clean GaN(10-10), reaction HfCl4 → HfCl3* + Cl* (dissociative adsorption), cell cross-section 0.99 nm² parallel to the surface by r2SCAN+rVV10 => transition-state interatomic distance of the Hf–N bond made in the reaction 2.14 Å, transition-state interatomic distance of the Cl–Ga bond made in the reaction 2.18 Å, TS bond length of the Hf–Cl bond that is cleaved 3.45 Å, lower bound on the magnitude of the imaginary frequency at the transition state 50 cm^-1
clean NiAl(110), reaction Hf(NMe2)4 → Hf(NMe2)3* + NMe2* (Hf(NMe2)4 = tetrakis(dimethylamido)hafnium), cell footprint 0.92 nm² by r2SCAN+rVV10 (remark: crowded by its periodic images; the saddle may be that of another motion) => d_TS(Hf–N) of the bond cleaved in the reaction 3.55 Å, lower bound on ν_imag of the transition state 87 cm^-1